[TASK on r2SCAN+rVV10 geometries] orthorhombic (Pca2_1) Hf0.5Zr0.5O2(001) ferroelectric capacitor with Mo(110) electrodes at zero bias, 8 cation planes thick, ordered alloy, bcc Mo strained to fit the film, abrupt single-domain model, polarization counted from cubic fluorite, with Sr in place of all the outermost cations and 1 O removed for each outermost cation at its top interface (remark: not checked against measurements; such voltages were far off in lab checks, mostly with the wrong sign): built-in voltage V_bi (top minus bottom electron barrier, D = 0) = 0.66 V